Simulation summary

HSE06 gives Ba2AlAu (space group Amm2, no. 38) (on the lattice of Ba2MgAu) an electronic DOS in a window of about ±0.2 eV centered on the Fermi energy of 0.755 states/eV per atom and an average Fermi velocity of 3.294 10⁵ m/s.
PET-OMat-S (machine-learned potential) predicts that Al7PAs6 (space group R3m, no. 160) has a G_VRH of 40.89 GPa, a Young's modulus (Voigt–Reuss–Hill average) of 102.5 GPa, a single-crystal elastic constant C11 of 131.1 GPa, a single-crystal elastic constant C12 of 42.25 GPa, a single-crystal elastic constant C13 of 34.00 GPa and a single-crystal elastic constant C33 of 139.8 GPa.
r²SCAN gives CuInPbTe3Se (space group P1, no. 1) a lowest Γ-point phonon frequency excluding acoustic modes (imaginary reported as negative) of 43.35 1/cm.
HSE06 gives Cd6Te3S2Se (space group Cm, no. 8) an average distance d_avg from S to the 4 nearest atoms of 2.583 Å and an average distance d_avg from Te to the 4 nearest atoms of 2.829 Å.
r²SCAN predicts that TiMo2RuN2 (space group Imm2) has a unit-cell parameter a of 4.207 Å, a length of lattice vector b of 4.211 Å, a c of 7.948 Å, a D_calc of 8.699 g/cc and a mean nearest-neighbor separation of 2.072 Å.
r²SCAN predicts that Y2AsBi (space group P4/nmm, no. 129) (remark: without LO-TO splitting) has a highest Γ-point phonon frequency of 258 1/cm.
r2SCAN+D3(BJ) gives ordered Ba0.5Ca0.5SnO3 (space group Imm2, no. 44) a V/N of 13.3 Å^3/atom.
HSE06 gives hexagonal-diamond Ge (space group P63/mmc, no. 194) a calculated E_gap of 0.44 eV.